Simulation summary

[PBEsol] ordered W0.5Mo0.5 [P2/m, No. 10], biaxial ε∥ = +1%, (001) plane: mean density of states in a window of roughly ±0.2 eV centred on EF = 0.530 states/eV per atom, E_strain = 4.941 meV atom⁻¹, average of the two in-plane principal stresses (tension taken as positive) = 5.053 GPa
[LDA] cuprostibite (dicopper antimonide), biaxial ε∥ = +0.75%, (001) plane: mean density of states in a window of roughly ±0.2 eV centred on EF = 0.276 states/eV per atom, E_strain = 1.057 meV atom⁻¹, average of the two in-plane principal stresses (tension taken as positive) = 1.341 GPa
[optB86b-vdW] FeB-type titanium monoboride, biaxial ε∥ = +3%, (100) plane: mean density of states in a window of roughly ±0.2 eV centred on EF = 0.567 states/eV per atom
[WC+SOC] Cu (copper) [Fm-3m, No. 225]: mean density of states in a window of roughly ±0.2 eV centred on EF = 0.301 states/eV per atom, Fermi velocity averaged over the Fermi surface = 10.82 10⁵ m/s
[PBE] NbTi3Si2Ge2 [Pmmm, No. 47], uniaxial strain ∥ [001]: +0.75%: mean density of states in a window of roughly ±0.2 eV centred on EF = 0.633 states/eV per atom, E_strain = 0.415 meV atom⁻¹, σ (uniaxial, tension positive) = 0.936 GPa
[PBE] Cu2AuCl3 [P-3m1, No. 164] (remark: doubtful): mean density of states in a window of roughly ±0.2 eV centred on EF = 0.203 states/eV per atom
[revTPSS] GaBNAs [Pmm2]: mean density of states in a window of roughly ±0.2 eV centred on EF = 0.353 states/eV per atom, Fermi velocity averaged over the Fermi surface = 5.842 10⁵ m/s
[r²SCAN] SrFe2PbO6 [P4/mmm, No. 123]: mean density of states in a window of roughly ±0.2 eV centred on EF = 0.150 states/eV per atom, spin polarization near the Fermi level = 35.03 %, maximum spin magnetic moment on a single atom = 3.368 μB